Calculated properties

BaCa2Te3 in P-3m1, trigonal
functional: r2SCAN+rVV10
mean phonon frequency (Ba): 87 cm-1
mean phonon frequency (Ca): 153 cm-1
mean phonon frequency (Te): 89 cm-1

germanium nitride in P31c, trigonal
functional: DFT (r2SCAN)
mean phonon frequency (Ge): 288 cm-1
mean phonon frequency (N): 618 cm-1

CaAgF3 in Pnma, orthorhombic
functional: DFT (r2SCAN)
mean phonon frequency (Ag): 77 cm-1
mean phonon frequency (Ca): 238 cm-1
mean phonon frequency (F): 228 cm-1

C15 TaV2 in Fd-3m, cubic
functional: DFT (r2SCAN)
mean phonon frequency (Ta): 125 cm-1
mean phonon frequency (V): 218 cm-1

U2RuC2 in I4/mmm
functional: DFT (r2SCAN)
mean phonon frequency (U): 120 cm-1
mean phonon frequency (Ru): 130 cm-1
mean phonon frequency (C): 435 cm-1

SrLaMnTaO6 in Pc, monoclinic
functional: r2SCAN+U
mean phonon frequency (Sr): 137 cm-1
mean phonon frequency (La): 126 cm-1
mean phonon frequency (Mn): 197 cm-1
mean phonon frequency (Ta): 179 cm-1
mean phonon frequency (O): 394 cm-1

Ba2MgP2 in Cmc2_1, orthorhombic
functional: r2SCAN+rVV10
mean phonon frequency (Ba): 88 cm-1
mean phonon frequency (Mg): 223 cm-1
mean phonon frequency (P): 209 cm-1

lanthanum yttrium sulfide in Pnma, orthorhombic
functional: DFT (r2SCAN)
mean phonon frequency (La): 115 cm-1
mean phonon frequency (Y): 140 cm-1
mean phonon frequency (S): 221 cm-1

MgAl2Te4 in I-4, tetragonal
functional: r2SCAN+rVV10
mean phonon frequency (Mg): 226 cm-1
mean phonon frequency (Al): 281 cm-1
mean phonon frequency (Te): 100 cm-1

Sr2BiAlS5 in Cmc2_1, orthorhombic
functional: DFT (r2SCAN)
mean phonon frequency (Sr): 106 cm-1
mean phonon frequency (Bi): 83 cm-1
mean phonon frequency (Al): 320 cm-1
mean phonon frequency (S): 215 cm-1

NaGeO(AsO4) in C2/c, monoclinic
functional: DFT (r2SCAN)
mean phonon frequency (Na): 201 cm-1
mean phonon frequency (Ge): 268 cm-1
mean phonon frequency (As): 340 cm-1
mean phonon frequency (O): 484 cm-1

MnSeS in R3m, rhombohedral
functional: r2SCAN+rVV10
mean phonon frequency (Mn): 220 cm-1
mean phonon frequency (Se): 152 cm-1
mean phonon frequency (S): 249 cm-1

CrSnSbO6 in P42nm
functional: r2SCAN+U
mean phonon frequency (Cr): 319 cm-1
mean phonon frequency (Sn): 216 cm-1
mean phonon frequency (Sb): 243 cm-1
mean phonon frequency (O): 486 cm-1

zinc metasilicate ilmenite
functional: DFT (r2SCAN)
mean phonon frequency (Zn): 184 cm-1
mean phonon frequency (Si): 508 cm-1
mean phonon frequency (O): 542 cm-1

BaNi2Si2 in Cmcm, orthorhombic
functional: DFT (r2SCAN)
mean phonon frequency (Ba): 81 cm-1
mean phonon frequency (Ni): 195 cm-1
mean phonon frequency (Si): 302 cm-1

ordered Mg0.5Cd0.5Te in I-42d, tetragonal
functional: r2SCAN+rVV10
mean phonon frequency (Mg): 229 cm-1
mean phonon frequency (Cd): 94 cm-1
mean phonon frequency (Te): 100 cm-1

Sc3O2F5 in Pnma, orthorhombic
functional: DFT (r2SCAN)
mean phonon frequency (Sc): 290 cm-1
mean phonon frequency (O): 466 cm-1
mean phonon frequency (F): 307 cm-1

Ba3NiRu2O9 in P63/mmc
functional: r2SCAN+U
mean phonon frequency (Ba): 101 cm-1
mean phonon frequency (Ni): 204 cm-1
mean phonon frequency (Ru): 261 cm-1
mean phonon frequency (O): 393 cm-1

SrCoGe2O6 in C2/c, monoclinic
functional: r2SCAN+U
mean phonon frequency (Sr): 142 cm-1
mean phonon frequency (Co): 199 cm-1
mean phonon frequency (Ge): 295 cm-1
mean phonon frequency (O): 457 cm-1

chromium monoboride in Cmcm, orthorhombic
functional: DFT (r2SCAN)
mean phonon frequency (Cr): 294 cm-1
mean phonon frequency (B): 635 cm-1

RbNaS in P4/nmm
functional: r2SCAN+rVV10
mean phonon frequency (Rb): 72 cm-1
mean phonon frequency (Na): 180 cm-1
mean phonon frequency (S): 171 cm-1

orthorhombic Bi2Se3 in Pnma
functional: r2SCAN+rVV10
mean phonon frequency (Bi): 72 cm-1
mean phonon frequency (Se): 126 cm-1

CuCrHfS4 in Imma
functional: DFT (r2SCAN)
mean phonon frequency: 221 cm-1
Debye temperature of the mean phonon frequency: 424 K
widest phonon gap: 0 cm-1
zero point energy: 41.1 meV/atom
isochoric specific heat at 298 K: 0.371 J/(g K)

Cu2ZnO4 in R3m
functional: DFT (r2SCAN)
mean phonon frequency (Cu): 238 cm-1
mean phonon frequency (Zn): 194 cm-1
mean phonon frequency (O): 420 cm-1

Li2TeO3 in C2/c
functional: r2SCAN+rVV10
mean phonon frequency (Li): 431 cm-1
mean phonon frequency (Te): 181 cm-1
mean phonon frequency (O): 421 cm-1

Ba2SrBiO6 in P2_1/c, monoclinic
functional: DFT (r2SCAN)
mean phonon frequency (Ba): 85 cm-1
mean phonon frequency (Sr): 147 cm-1
mean phonon frequency (Bi): 120 cm-1
mean phonon frequency (O): 308 cm-1

SbAsTeSe2 in R3m, rhombohedral
functional: r2SCAN+rVV10
mean phonon frequency (Sb): 94 cm-1
mean phonon frequency (As): 113 cm-1
mean phonon frequency (Te): 97 cm-1
mean phonon frequency (Se): 117 cm-1

platinum(IV) sulfate in C2/m, monoclinic
functional: r2SCAN+rVV10
mean phonon frequency (Pt): 184 cm-1
mean phonon frequency (S): 651 cm-1
mean phonon frequency (O): 530 cm-1

AuCrSnSe3 in Cmcm, orthorhombic
functional: DFT (r2SCAN)
mean phonon frequency (Au): 73 cm-1
mean phonon frequency (Cr): 194 cm-1
mean phonon frequency (Sn): 95 cm-1
mean phonon frequency (Se): 146 cm-1

niobium dioxyfluoride in Cc, monoclinic
functional: DFT (r2SCAN)
mean phonon frequency (Nb): 263 cm-1
mean phonon frequency (O): 419 cm-1
mean phonon frequency (F): 265 cm-1

K2CuNbS4 in Fddd
functional: r2SCAN+rVV10
mean phonon frequency (K): 95 cm-1
mean phonon frequency (Cu): 134 cm-1
mean phonon frequency (Nb): 229 cm-1
mean phonon frequency (S): 232 cm-1

LiAg3Ru2O6 in C2/m, monoclinic
functional: DFT (r2SCAN)
mean phonon frequency (Li): 337 cm-1
mean phonon frequency (Ag): 121 cm-1
mean phonon frequency (Ru): 232 cm-1
mean phonon frequency (O): 448 cm-1